Calculated properties

harmonic transition-state theory on RPBE//rev-vdW-DF2 run on CHC(CF₃)O(ads) → CF₃CO(ads) + CH(ads) on Ir(211) finished: log10 k_fwd (s⁻¹) at 200 °C = 2.9, log10 k_fwd (s⁻¹) at 300 °C = 4.7, log10 k_fwd (s⁻¹) at 400 °C = 5.9, log10 of the reverse rate constant in s⁻¹ at 300 °C, per site at unit coverages = -0.7
PBE0-D3(BJ) on r2SCAN+rVV10 geometries run on hydrogenated amorphous silicon carbon nitride (SiCN:H) with 39 at.% H (model composition Si₃₆N₂₂C₂₈H₅₄), reaction Si-H + CH3OH → Si-OCH3 + H2 of one molecule with one Si-H bond, local environment of one 1.49 Å bond selected for an energetically low transition state: target Si linked to 1 H, 2 N and 1 C, outgoing H to 1 Si (remark: the glass is a bond-switching model) finished: calculated electronic gap of the cell at k = 0 before the gas molecule enters = 5.49 eV, calculated cell bandgap at the Γ point with the molecule adjacent, prior to reaction = 5.57 eV, calculated transition-state band gap at Γ = 4.90 eV, calculated product-state energy gap of the cell at the Gamma point = 5.57 eV
ωB97M-V//r2SCAN+rVV10 run on amorphous Ta2O5 with 4.7 OH per nm², reaction O-H* + Ru(EtCp)(dmpd) → O-Ru(EtCp)* + Hdmpd (Ru(EtCp)(dmpd) = (2,4-dimethylpentadienyl)(ethylcyclopentadienyl)ruthenium), 1.27 nm² cell (remark: not checked against measurements; one patch of a glass that a learned potential made; the slab has a lower form) finished: ΔE_rxn (separated reactants → adsorbed products) = -1.00 eV, ΔE_rxn (separated reactants → separated products) = 0.90 eV, energy of the separated products relative to the separated reactants, with surface annealing = 0.09 eV, E_des of the gaseous product = 1.90 eV
r2SCAN ΔSCF on r2SCAN+rVV10 geometries run on bare Rh(111) surface, C atom (in CH3; bonded to 3 H, and to 3 Rh of the surface) of reacted AlMe2(OiPr) (split into C4H10AlO (on Rh) and CH3 (on Rh)), adsorption density 1.01 nm⁻² (remark: not checked against measurements; other products may be lower) finished: C 1s core-electron binding energy shift (ΔCEBE) from C bonded to 3 H and Al in an isolated AlMe2(OiPr) molecule, with the adsorbate-free slab's work function added = -0.40 eV, initial-state part of the C 1s shift (relative to C bonded to 3 H and Al in gaseous AlMe2(OiPr), after adding the adsorbate-free surface's work function) = 2.97 eV, final-state (screening) part of the C 1s shift (relative to C bonded to 3 H and Al in gaseous AlMe2(OiPr), after adding the adsorbate-free surface's work function) = -3.37 eV
optB88-vdW//rev-vdW-DF2 run on reaction H2* → 2 H* on Si-terminated tetragonal MoSi2(112) precovered with 14.5 O per nm², cell cross-section 1.24 nm^2 (remark: the same calculation in rev-vdW-DF2 missed its lab check on clean surfaces' barriers; the layer has a lower arrangement that the search missed; the surface itself rearranges; may include a further rebuilding of the surface; it binds differently on the clean surface) finished: transition-state energy relative to that on the clean surface, both referenced to the gas phase = 0.24 eV
r2SCAN-D4//PBE0-D3(BJ) run on the gas-phase reaction ZnHEt → ZnH2 + C2H4 (remark: not checked against measurements) finished: ΔH_rxn at 298 K = 110.0 kJ/mol
ωB97M-V//PBE0-D3(BJ) run on gaseous MoCl5(NMe3) finished: ground-state 2S+1 = 2
r2SCAN run on amorphous In-Ga-Zn oxide (In:Ga:Zn = 10:1:1), 10 O atoms (those within 4 Å of the defect) at an O vacancy (charge +2; the missing O was bonded to 2 In, 1 Ga and 1 Zn; nearest metals Zn at 1.9 Å, In at 2.3 Å, In at 2.5 Å, Ga at 2.5 Å and Ga at 3.6 Å) (remark: not checked against measurements; a learned potential made the glass; without the cell's charged background, about 0.2 eV higher per unit of positive charge) finished: mean initial-state chemical shift in O 1s binding energy with respect to the same sites in the defect-free host = 0.28 eV
transition-state theory on optB88-vdW//r2SCAN+rVV10 run on pristine Ru(0001), RuO4 adsorbed on a full inhibitor layer of CF3COOH (bound by CF3COOH → C2O2F3* + ½ H2; 6.3 per nm²), less one molecule per cell,, at a gas pressure of 10 Pa, in a 1.57 nm² simulation cell (remark: not checked against measurements; it binds more strongly between the inhibitors; with estimated vibrations) finished: log₁₀ of the equilibrium fractional surface coverage of the undissociated molecule at 250 °C, reactions excluded = -9.2
B2GP-PLYP-D3(BJ)//ωB97X-D3(BJ) run on gaseous WCl4Br, name: bromotetrachlorotungsten (remark: not checked against measurements) finished: vertical ionization potential = 8.35 eV, adiabatic IP = 8.30 eV, vertical electron affinity = 3.00 eV, adiabatic electron affinity = 3.29 eV, negative-ion vertical detachment energy = 3.46 eV
r2SCAN run on vacant O site in a stack of (010)-oriented monoclinic HfO₂ between TiN(001) contacts with 3.7×10¹⁴ more O atoms per cm², in the m-HfO₂ dielectric, 7.0 Å from the terminating plane of the electrode at interface 2, first shell of 4 Hf, density per area 9.4×10¹³ cm⁻² (remark: one site in one model; the defect moves or rebonds away from this site; includes another atom's leaving its site; only metastable here; includes a wider rearrangement of the stack; not checked against measurements) finished: formation energy at the Fermi energy of the electrode, using the O₂ molecule as the chemical potential reference = 4.00 eV, scavenging energy of this site's O into the electrode onto an inner N site, the displaced N moving towards or into the interface (negative if favorable) = 4.92 eV, scavenging energy for moving this site's O into an existing N vacancy in the electrode (negative = favourable) = -0.34 eV, relocation energy of oxygen from this site to the nearest interface (negative if favorable) = 1.65 eV
LAK on r2SCAN geometries run on Ga-Zn-O in the amorphous phase (Ga:Zn at. ratio 1:1), Zn atom (bonded to 4 O at 1.91 to 2.02 Å), pristine structure from quench run 2 (remark: such values missed their lab check; a learned potential made the glass) finished: QCC C_Q for Zn-67 = 21.1 MHz